isolated slab with 6 metal-atom layers built from bulk P21/c ZrO$_2$ in the (001) orientation, 2×1, bare, 1 La for Zr and 1 interstitial H per cell (54 Å²), dopants in the middle layers of the film; r²SCAN+rVV10 (remark: not checked against measurements); mean Δ bond vector, doped vs undoped, cation layer 1 from the surface, symmetrized over both faces 0.08 Å; mean Δ bond vector, doped vs undoped, cation layer 2 from the surface, symmetrized over both faces 0.16 Å; mean Δ bond vector, doped vs undoped, cation layer 3 from the surface, symmetrized over both faces 0.20 Å
unsupported ultrathin film of rutile-phase TiO$_2$ (P42/mnm) consisting of 6 cation planes parallel to (110), 2×1 cell, bare, doped with 2 N for O and 1 O vacancy per 38 Å² cell, dopants in the middle layers; r²SCAN+rVV10 (remark: not checked against measurements); mean Δ bond vector, doped vs undoped, cation layer 1 from the surface, symmetrized over both faces 0.03 Å; mean Δ bond vector, doped vs undoped, cation layer 2 from the surface, symmetrized over both faces 0.05 Å; mean Δ bond vector, doped vs undoped, cation layer 3 from the surface, symmetrized over both faces 0.29 Å
a free-standing (001) film of 6 cation layers cut from polar orthorhombic (Pca21) ZrO2, polar axis c, 1×2 cell, with 2 × (OH⁻ added on the positive face and H⁺ added on the negative face), doped with 1 Ce for Zr per 53 Å² cell, dopants in the outermost cation layer at the polarization's positive face; r²SCAN+rVV10 (remark: not checked against measurements); average bond-vector change from doping in cation layer 1, counting from the positively polarized face 0.14 Å; average bond-vector change from doping in cation layer 2, counting from the positively polarized face 0.07 Å; average bond-vector change from doping in cation layer 3, counting from the positively polarized face 0.03 Å; average bond-vector change from doping in cation layer 4, counting from the positively polarized face 0.01 Å; average bond-vector change from doping in cation layer 5, counting from the positively polarized face 0.01 Å; average bond-vector change from doping in cation layer 6, counting from the positively polarized face 0.00 Å
a free-standing (-111) film of 6 cation layers cut from monoclinic (P21/c) HfO2, bare, doped with 1 Ce for Hf per 44 Å² cell, dopants in the second cation layer; r²SCAN+rVV10 (remark: not checked against measurements); mean doping-induced bond-vector change in cation layer 1 from the dopant-side face 0.04 Å; mean doping-induced bond-vector change in cation layer 2 from the dopant-side face 0.11 Å; mean doping-induced bond-vector change in cation layer 3 from the dopant-side face 0.04 Å; mean doping-induced bond-vector change in cation layer 4 from the dopant-side face 0.01 Å; mean doping-induced bond-vector change in cation layer 5 from the dopant-side face 0.00 Å; mean doping-induced bond-vector change in cation layer 6 from the dopant-side face 0.01 Å
isolated slab with 6 metal-atom layers built from bulk ferroelectric Pca21 HfO$_2$ in the (001) orientation, polar c axis, 1 × 2 in-plane cell, 2 OH⁻/H⁺ pairs (OH⁻ added to the positive face, H⁺ to the negative face), Nb_Hf and N_O co-doping at 1 and 1 per 52 Å² cell, dopants at the positive face in its outermost cation layer; r²SCAN+rVV10 (remark: not checked against measurements; includes a lasting rearrangement of the host); average bond-vector change from doping in cation layer 1, counting from the positively polarized face 0.20 Å; average bond-vector change from doping in cation layer 2, counting from the positively polarized face 0.12 Å; average bond-vector change from doping in cation layer 3, counting from the positively polarized face 0.08 Å; average bond-vector change from doping in cation layer 4, counting from the positively polarized face 0.03 Å; average bond-vector change from doping in cation layer 5, counting from the positively polarized face 0.01 Å; average bond-vector change from doping in cation layer 6, counting from the positively polarized face 0.01 Å
free-standing (101) slab of tetragonal (P42/nmc) HfO$_2$ with 6 cation layers, Ta substituting Hf (1) and N substituting O (1) per 45 Å² surface cell, in the first cation layer, bare, hkl referred to 3.6 × 3.6 × 5.2 Å; r²SCAN+rVV10 (remark: not checked against measurements; the doped film is only metastable); mean doping-induced bond-vector change in cation layer 1 from the dopant-side face 0.51 Å; mean doping-induced bond-vector change in cation layer 2 from the dopant-side face 0.31 Å; mean doping-induced bond-vector change in cation layer 3 from the dopant-side face 0.13 Å; mean doping-induced bond-vector change in cation layer 4 from the dopant-side face 0.04 Å; mean doping-induced bond-vector change in cation layer 5 from the dopant-side face 0.01 Å; mean doping-induced bond-vector change in cation layer 6 from the dopant-side face 0.01 Å
a free-standing (001) film of 6 cation layers cut from polar orthorhombic (Pca21) HfO2, polar axis c, 1×2 cell, with 2 × (OH⁻ added on the positive face and H⁺ added on the negative face), doped with 1 Mg for Hf and 1 O vacancy per 52 Å² cell, dopants in the outermost cation layer at the polarization's positive face; r²SCAN+rVV10 (remark: not checked against measurements); average bond-vector change from doping in cation layer 1, counting from the positively polarized face 0.39 Å; average bond-vector change from doping in cation layer 2, counting from the positively polarized face 0.17 Å; average bond-vector change from doping in cation layer 3, counting from the positively polarized face 0.04 Å; average bond-vector change from doping in cation layer 4, counting from the positively polarized face 0.01 Å; average bond-vector change from doping in cation layer 5, counting from the positively polarized face 0.01 Å; average bond-vector change from doping in cation layer 6, counting from the positively polarized face 0.00 Å
a free-standing (-111) film of 6 cation layers cut from monoclinic (P21/c) Hf0.5Zr0.5O2, Hf and Zr in alternate planes, bare, doped with 1 Si for Hf per 44 Å² cell, dopants in the second cation layer; r²SCAN+rVV10 (remark: not checked against measurements); mean doping-induced bond-vector change in cation layer 1 from the dopant-side face 0.19 Å; mean doping-induced bond-vector change in cation layer 2 from the dopant-side face 0.43 Å; mean doping-induced bond-vector change in cation layer 3 from the dopant-side face 0.16 Å; mean doping-induced bond-vector change in cation layer 4 from the dopant-side face 0.06 Å; mean doping-induced bond-vector change in cation layer 5 from the dopant-side face 0.03 Å; mean doping-induced bond-vector change in cation layer 6 from the dopant-side face 0.02 Å
free-standing (101) slab of tetragonal (P42/nmc) ZrO$_2$ with 6 cation layers, indices referred to a 3.6 × 3.6 × 5.2 Å cell, clean surfaces, 2 Ga substituting for Zr and 1 O vacancy per 45 Å² surface cell, dopants in the second cation layer from the surface; r²SCAN+rVV10 (remark: not checked against measurements); mean doping-induced bond-vector change in cation layer 1 from the dopant-side face 0.64 Å; mean doping-induced bond-vector change in cation layer 2 from the dopant-side face 0.52 Å; mean doping-induced bond-vector change in cation layer 3 from the dopant-side face 0.17 Å; mean doping-induced bond-vector change in cation layer 4 from the dopant-side face 0.05 Å; mean doping-induced bond-vector change in cation layer 5 from the dopant-side face 0.03 Å; mean doping-induced bond-vector change in cation layer 6 from the dopant-side face 0.06 Å
a free-standing (001) film of 6 cation layers cut from polar orthorhombic (Pca21) ZrO2, polar axis c, 1×2 cell, with 2 × (OH⁻ added on the positive face and H⁺ added on the negative face), doped with 1 Nb for Zr and 1 N for O per 53 Å² cell, dopants in the outermost cation layer at the polarization's negative face; r²SCAN+rVV10 (remark: not checked against measurements); average bond-vector change from doping in cation layer 1, counting from the positively polarized face 0.00 Å; average bond-vector change from doping in cation layer 2, counting from the positively polarized face 0.00 Å; average bond-vector change from doping in cation layer 3, counting from the positively polarized face 0.01 Å; average bond-vector change from doping in cation layer 4, counting from the positively polarized face 0.01 Å; average bond-vector change from doping in cation layer 5, counting from the positively polarized face 0.05 Å; average bond-vector change from doping in cation layer 6, counting from the positively polarized face 0.12 Å
a free-standing (101) film of 6 cation layers cut from anatase (I41/amd) TiO2, 2×1 cell, bare, doped with 1 Zr for Ti per 39 Å² cell, dopants in the second cation layer; r²SCAN+rVV10 (remark: not checked against measurements); mean doping-induced bond-vector change in cation layer 1 from the dopant-side face 0.02 Å; mean doping-induced bond-vector change in cation layer 2 from the dopant-side face 0.09 Å; mean doping-induced bond-vector change in cation layer 3 from the dopant-side face 0.04 Å; mean doping-induced bond-vector change in cation layer 4 from the dopant-side face 0.02 Å; mean doping-induced bond-vector change in cation layer 5 from the dopant-side face 0.01 Å; mean doping-induced bond-vector change in cation layer 6 from the dopant-side face 0.00 Å
isolated slab with 6 metal-atom layers built from bulk ferroelectric Pca21 HfO$_2$ in the (111) orientation, P$_s$ ∥ c, OH⁻-covered positive face and H⁺-covered negative face (1 each), 2 La on Hf and 1 V_O per 45 Å² cell, dopants in the surface cation layer under the OH⁻; r²SCAN+rVV10 (remark: not checked against measurements); average bond-vector change from doping in cation layer 1, counting from the positively polarized face 0.53 Å; average bond-vector change from doping in cation layer 2, counting from the positively polarized face 0.12 Å; average bond-vector change from doping in cation layer 3, counting from the positively polarized face 0.03 Å; average bond-vector change from doping in cation layer 4, counting from the positively polarized face 0.01 Å; average bond-vector change from doping in cation layer 5, counting from the positively polarized face 0.00 Å; average bond-vector change from doping in cation layer 6, counting from the positively polarized face 0.00 Å
a free-standing (100) film of 6 cation layers cut from polar orthorhombic (Pca21) ZrO2, polar axis c, 1×2 cell, bare, doped with 1 Si for Zr per 51 Å² cell, dopants in the middle layers; r²SCAN+rVV10 (remark: not checked against measurements; includes the doped film's leaving its phase); mean Δ bond vector, doped vs undoped, cation layer 1 from the surface, symmetrized over both faces 0.22 Å; mean Δ bond vector, doped vs undoped, cation layer 2 from the surface, symmetrized over both faces 0.38 Å; mean Δ bond vector, doped vs undoped, cation layer 3 from the surface, symmetrized over both faces 0.43 Å